NiAs-type chromium monoselenide was studied in a test of r2SCAN's magnetic order (no splitting calculated), where its mean altermagnetic spin-splitting energy calculated with the HSE06 hybrid functional equals 0.000 eV.

Within RPBE against the same mixture, K2PtCl6-type potassium hexahydridosilicate (compare: mixture) is found to have a ΔE_RPBE vs. competing-phase mixture of -27 meV atom⁻¹.

Within r2SCAN+rVV10, Mn3CrS4 (space group Pm) is found to have a maximum atomic magnetic moment μ_max of 4.10 μB, a μ_0M_s of 0.07 T, an abs((N_↑ − N_↓)/(N_↑ + N_↓)) at EF of 100 % and a FM stabilisation energy against the most favourable competing order of -154 meV per magnetic atom.

Within DFT (PBE), Cs2NaTiF6 (space group R-3m) is found to have a magnetic moment per atom of 0.10 μB/atom.

Mg2SBr2 (space group R-3m) was studied in r2SCAN+rVV10, where its magnetic moment per atom equals 0.00 μB/atom.

Within r2SCAN+rVV10, PbThF6 (space group Cmme) is found to have a crystallographic density Dx of 7.07 g/cm3, a decomposition energy (negative if stable) of 34 meV atom⁻¹ and a cohesive energy per atom of 5.61 eV/atom.

LiNiSn (space group P6_3/mmc) was studied in r2SCAN meta-GGA, where its crystallographic density Dx equals 6.74 g/cm3, its decomposition energy (negative if stable) equals 22 meV atom⁻¹, its cohesive energy per atom equals 3.46 eV/atom and its Fermi-level density of states equals 0.36 per eV per atom.

Within r2SCAN meta-GGA, TiV2H (space group P4/nmm) is found to have a formation energy of -0.15 eV/atom.

sodium iron arsenide (space group P4/nmm) was studied in DFT (PBEsol), where its crystallographic density Dx equals 4.96 g/cm3 and its Fermi-level density of states equals 0.23 per eV per atom.

Within HSE06+D3, Na2LiAuO2 (space group Ibam) is found to have a volume of 12.5 A^3/atom.

Within r2SCAN meta-GGA, Zr2Fe3Al (space group R-3m) is found to have a formation energy of -0.29 eV/atom.

Within r2SCAN+U, FeInIrO6 (space group P3) is found to have a volume of 11.3 A^3/atom.

Within r2SCAN meta-GGA, NdAlH6 (space group R-3m) (remark: 4f moments left out) is found to have a magnetic moment per atom of 0.00 μB/atom.

cubic spinel zinc aluminum sulfide was studied in r2SCANh, where its calculated direct gap Eg^dir equals 3.53 eV, its crystallographic density Dx equals 3.28 g/cm3 and its decomposition energy (negative if stable) equals -28 meV atom⁻¹. Experimentally, ZnAl2S4 (Fd-3m) has a density of 3.29 g/cm³ (spinel, X-ray density).

Within r2SCAN+rVV10, Cs2PtHg (space group Fm-3m) is found to have a compression modulus of 20 GPa.

indium(III) fluoride (space group R-3c) was studied in DFT (PBE), where its magnetic moment per atom equals 0.00 μB/atom.

Within HSE06+D3, AgInSiTe4 (space group I-4) is found to have a calculated electronic band gap of 1.79 eV.

Within DFT (PBE), iridium monophosphide (space group P6_3/mmc) (spin polarisation off) is found to have a shear modulus μ of 80 GPa and a Young's modulus E of 213 GPa.

Fe6CdGe6 (space group P6/mmm) was studied in r2SCAN meta-GGA, where its magnetic moment per atom equals 0.00 μB/atom.

Within PBEsol+U+V, LiCo2CrO4 (space group C2/m) (element: Cr) is found to have an average Hubbard interaction ⟨U⟩ by the linear-response (LR) method of 6.32 eV, a mean extended Hubbard parameter V for metal–ligand pairs (linear response) of 0.97 eV and a d-projected weight at the valence-band maximum (VBM) within PBEsol+U+V of 17 %.

Within r2SCAN+U, PbNiCo3O8 (space group C2/m) is found to have a volume of 11.5 A^3/atom.

Cs2FeAuCl6 (space group I4/mmm) was studied in r2SCAN+U+rVV10, where its formation energy equals -1.43 eV/atom.

K2Ta3I9 (space group C2/m) was studied in rev-vdW-DF2, where its formation energy equals -0.74 eV/atom.

BaNiAs2 (space group Pmma) was studied in HSE06 hybrid DFT, where its calculated electronic band gap equals 0.58 eV.